reaction Rh(cod)(Cp)* → Rh(cyclo[CH2CH2CHCHCH2CHCHCH])(Cp)* + H* on Rh(211) precovered with 7.9 NH per nm², 1.78 nm² cell, cod: 1,5-cyclooctadiene; harmonic transition-state theory on r2SCAN+rVV10//rev-vdW-DF2 (remark: the same calculation in rev-vdW-DF2 missed its lab check on clean surfaces' barriers; the slab's lower magnetic state isn't used; may be too fast, as any rise to the separated fragments isn't counted); decadic logarithm of the forward rate coefficient in s⁻¹ at 200 °C: 1.2; decadic logarithm of the forward rate coefficient in s⁻¹ at 300 °C: 3.2; decadic logarithm of the forward rate coefficient in s⁻¹ at 400 °C: 4.6
reaction Mo((CH3)3CN)2(N(CH3)2)2* → Mo((CH3)3CN)2(CH3NCH2)(N(CH3)2)* + H* on Mo(110) precovered with 14.3 Zn per nm², surface cell area 1.75 nm²; harmonic transition-state theory on r2SCAN+rVV10//rev-vdW-DF2 (remark: the same calculation in rev-vdW-DF2 missed its lab check on clean surfaces' barriers; may be too fast, as any rise to the separated fragments isn't counted); decadic logarithm of the forward rate coefficient in s⁻¹ at 200 °C: -1.8; decadic logarithm of the forward rate coefficient in s⁻¹ at 300 °C: 1.0; decadic logarithm of the forward rate coefficient in s⁻¹ at 400 °C: 3.0; reactive sticking coefficient at 300 °C (log10): -6.7